| crystal | system | theory | remark | d_min(Zr–O) [Å] | longest Zr-O bond distance [Å] | Zr–N(ads) bond length [Å] |
|---|---|---|---|---|---|---|
| bare monoclinic ZrO2(-111) | surface Zr atom (bonded to 6 O, and to N of the adsorbate; 0.9 Å below the adsorbate-free surface's top heavy atom; one of 3 alike) beside the adsorbed product of the step Hf(NMe2)4 → Hf(NMe2)3* + NMe2*, coverage 0.75 per nm² | r2SCAN+rVV10 | the product may have lower forms | 2.03 | 2.39 | 2.34 |